First-principles data

We ran r2SCAN-D4/SMD//B3LYP-D4 with 12 explicit outer waters on the aqueous complexation of [Ge(OH)$_4$] by HF to produce [GeF(OH)$_3$(H$_2$O)] (remark: not checked against measurements, and ωB97M-V/SMD's mean absolute error on binding constants is 1.8 log units) and found that its log K value for the reaction at 25 °C is 2.3.

We ran ωB97M-V/SMD//B3LYP-D4 with 12 explicit outer waters on the aqueous equilibrium [GeCl3(OH)] + Cl⁻ + H⁺ ⇌ [GeCl4(H2O)] (remark: not checked against measurements, and ωB97M-V/SMD's mean absolute error on binding constants is 1.8 log units; a structure keeps a stray imaginary mode; a species often fell apart among outer waters) and found that its log K value for the reaction at 25 °C is -5.7 and its ΔG°_rxn(25 °C) is 32.4 kJ/mol.

We ran ωB97M-V/C-PCM//B3LYP-D4 with no outer waters and a literature proton hydration energy on Zr(OH)$_4$(H$_2$O)$_2$(aq) + H⁺ + HCO$_3$⁻ = Zr(CO$_3$)(OH)$_2$(H$_2$O)$_3$(aq) + H$_2$O (ligand, in any protonation state: carbonate) (remark: not checked against measurements, and ωB97M-V/SMD's mean absolute error on binding constants is 8.1 log units) and found that its log K value for the reaction at 25 °C is 10.1.

We ran ωB97M-V/C-PCM//B3LYP-D4 with no outer waters on complex formation in water (C$_2$H$_4$O$_2$ + [TiO(OH)$_4$]²⁻ → [TiO(C$_2$H$_3$O$_2$)(OH)$_3$(H$_2$O)]²⁻) (ligand, in any protonation state: acetate) (remark: not checked against measurements, and ωB97M-V/SMD's mean absolute error on binding constants is 8.1 log units) and found that its log K value for the reaction at 25 °C is 6.3.

When Sn(OH)$_4$(H$_2$O)$_2$ + C$_3$H$_4$O$_4$ = Sn(C$_3$H$_2$O$_4$)(OH)$_2$(H$_2$O)$_2$ + 2 H$_2$O (aqueous) (ligand, in any protonation state: malonate) is calculated with ωB97M-V/SMD//B3LYP-D4 with 12 explicit outer waters (remark: not checked against measurements, and ωB97M-V/SMD's mean absolute error on binding constants is 1.8 log units), the log K value for the reaction at 25 °C is 6.3 and the ΔG°_rxn(25 °C) is -35.8 kJ/mol.

We ran r2SCAN-D4/SMD//B3LYP-D4 with no outer waters and a literature proton hydration energy on the aqueous equilibrium [Hf(OH)4(H2O)2] + NO3⁻ + H⁺ ⇌ [Hf(NO3)(OH)3(H2O)3] (ligand, in any protonation state: nitrate) (remark: not checked against measurements, and ωB97M-V/SMD's mean absolute error on binding constants is 8.1 log units) and found that its log K value for the reaction at 25 °C is 2.6.

When TaO(OH)$_3$(H$_2$O)$_2$ + C$_2$H$_6$O$_2$ = Ta(C$_2$H$_4$O$_2$)(OH)$_3$(H$_2$O) + 2 H$_2$O (aqueous) (ligand, in any protonation state: ethylene glycol) is calculated with LC-ωPBE-D3(BJ)/SMD//B3LYP-D4 with no outer waters (remark: not checked against measurements, and ωB97M-V/SMD's mean absolute error on binding constants is 8.1 log units), the log K value for the reaction at 25 °C is 5.7.

When the aqueous complexation of [VO(OH)$_3$] by C$_2$H$_4$O$_2$ to produce [VO(C$_2$H$_3$O$_2$)(OH)$_2$(H$_2$O)] (ligand, in any protonation state: acetate) is calculated with PBE0-D3(BJ)/SMD//B3LYP-D4 with 12 explicit outer waters (remark: not checked against measurements, and ωB97M-V/SMD's mean absolute error on binding constants is 1.8 log units), the log K value for the reaction at 25 °C is -5.2.